First-principles data

Crystal, Symmetry, Case, Functional, Density of states within about 0.4 eV of the Fermi energy [states/eV per atom]
TaMoVCrC2, Pm, 2 + 2 superlattice, r²SCAN, 0.617